Simulation summary

## Cs2O(10-14) [R-3m]/CsPbCl3(100) [Pm-3m] interface
r2SCAN+rVV10 results
work of separation: 0.767 J/m²
shortest distance across: 2.09 Å
interface dipole: -1.72 eV

## Ir(001) in contact with SnO2(100)
r2SCAN+rVV10 results
remark: this method failed a lab check: a work of adhesion's change between two substrates
work of separation: 2.29 J/m²
work of adhesion (at most twice the metal's surface energy): 2.29 J/m²
contact angle: 111 degrees

## Al(100) [Fm-3m]/CrB4(101) [Pnnm] interface
r2SCAN+rVV10 results
work of separation: 2.58 J/m²
shortest distance across: 2.24 Å
contact potential: -1.05 eV

## PbZrO3(011) [Pbam]/PtS(110) [P4_2/mmc] interface
r2SCAN+rVV10 results
work of separation: 0.980 J/m²
shortest distance across: 2.06 Å
interface dipole: -0.802 eV

## Fm-3m BaS(100) on I-42d CuPN2(101)
r2SCAN+rVV10 results
work of separation: 1.55 J/m²
shortest distance across: 2.17 Å
interface dipole: -1.07 eV

## LiCl(100) [Fm-3m]/NaF(100) [Fm-3m] interface
r2SCAN+rVV10 results
work of separation: 0.272 J/m²
shortest distance across: 1.87 Å
interface dipole: 0.964 eV

## W(100) [Pm-3n]/Nb3Ge(100) [Pm-3n] interface
r2SCAN+rVV10 results
work of separation: 6.55 J/m²
shortest distance across: 2.50 Å
contact potential: 1.32 eV

## Fm-3m PbSe(110) on F-43m GaSb(110)
r2SCAN+rVV10 results
work of separation: 0.917 J/m²
shortest distance across: 2.50 Å
interface dipole: -0.484 eV

## P6/mmm BaAg5(11-21) on P63mc AlN(11-20)
r2SCAN+rVV10 results
remark: this method failed a lab check: work of separation
work of separation: 1.16 J/m²

## LiCl(100) [Fm-3m]/Cu2ZnGeS4(001) [I-42m] interface
r2SCAN+rVV10 results
work of separation: 0.477 J/m²
shortest distance across: 2.63 Å
interface dipole: -0.752 eV

## MgO(100) [Fm-3m]/InSb(100) [F-43m] interface
r2SCAN+rVV10 results
work of separation: 0.451 J/m²
shortest distance across: 2.35 Å
interface dipole: -1.38 eV

## Fm-3m CaTe(100) on F-43m InSb(100), fit 2
r2SCAN+rVV10 results
work of separation: 0.704 J/m²
shortest distance across: 3.19 Å
interface dipole: -0.856 eV